Computed values

Crystal & System & Method & Remark & Length of the breaking Mo-N bond in the transition state [Å] & Imaginary frequency of the transition state (magnitude, rigid slab) [cm^-1] & Bader charge on the adsorbate in the transition state (net) [e] & ZPE correction to E$_a$,fwd [eV] \\
\hline
reaction Mo((CH3)3CN)2(N(CH3)2)2* → Mo((CH3)3CN)(N(CH3)2)2* + (CH3)3CN* on Si-terminated tetragonal MoSi2(112) precovered with 2.4 N(CH3)2 per nm² & A = 1.65 nm² & rev-vdW-DF2 & the surface itself rearranges; the layer rearranges into a higher form than its reference, and a lower one may exist & 3.48 & 130 & -1.85 & -0.02 \\
reaction Mo(NH3)Cp2* → MoCp2* + NH3* on Mo/N-terminated β-Mo2N(001) & - & rev-vdW-DF2 & the barrier may be far too high, as the path may not begin at the reactant's lowest pose & 2.56 & 127 & -0.57 & 0.10 \\